| Compound | Space group | Functional | Result |
|---|---|---|---|
| YbCdPb | P-62m | DFT (r2SCAN) | resistivity × MFP, worst axis 54.7 ×10⁻¹⁶ Ω m² |
| NbPt5Zn | P4/mmm | DFT (r2SCAN) | resistivity × MFP, worst axis 47.4 ×10⁻¹⁶ Ω m² |
| YbCuSb | P63/mmc | DFT (r2SCAN) | resistivity × MFP, worst axis 137 ×10⁻¹⁶ Ω m² |
| ScFeNiGe2 | I-4m2 | DFT (r2SCAN) | resistivity × MFP, worst axis 33.0 ×10⁻¹⁶ Ω m² |
| Co4NiIr4 | I4/mmm | DFT (r2SCAN) | resistivity × MFP, worst axis 15.1 ×10⁻¹⁶ Ω m² |
| Ni2Pt6Ga | C2/m | DFT (r2SCAN) | resistivity × MFP, worst axis 16.8 ×10⁻¹⁶ Ω m²; transport spin polarisation 28 % |
| Ag5Os2Cl12 | P-1 | r2SCAN+rVV10 | resistivity × MFP, worst axis 299 ×10⁻¹⁶ Ω m² |
| MoNi6Rh | Fmmm | DFT (r2SCAN) | resistivity × MFP, worst axis 15.6 ×10⁻¹⁶ Ω m² |
| Sc2CoZn3 | R-3m | DFT (r2SCAN) | resistivity × MFP, worst axis 18.1 ×10⁻¹⁶ Ω m²; transport spin polarisation 22 % |
| PtAu | Cmmm | DFT (r2SCAN) | resistivity × MFP, worst axis 9.08 ×10⁻¹⁶ Ω m² |
| CuTa2S4 | P3m1 | r2SCAN+rVV10 | resistivity × MFP, worst axis 876 ×10⁻¹⁶ Ω m² |
| SrAl2 | P4/nmm | DFT (r2SCAN) | resistivity × MFP, worst axis 237 ×10⁻¹⁶ Ω m² |
| Sr3Ni2As3 | Cmcm | DFT (r2SCAN) | resistivity × MFP, worst axis 159 ×10⁻¹⁶ Ω m² |
| ScMoC2 | P63/mmc | DFT (r2SCAN) | resistivity × MFP, worst axis 27.5 ×10⁻¹⁶ Ω m² |
| Sc3Pt2In3 | P-62m | DFT (r2SCAN) | resistivity × MFP, worst axis 23.8 ×10⁻¹⁶ Ω m² |
| TlCuTe | P-6m2 | r2SCAN+rVV10 | resistivity × MFP, worst axis 192 ×10⁻¹⁶ Ω m² |